When Al3As3In2P2 (Imm2) is calculated with DFT (PBEsol) (remark: without LO-TO splitting), the highest zone-center phonon is 414 cm⁻¹.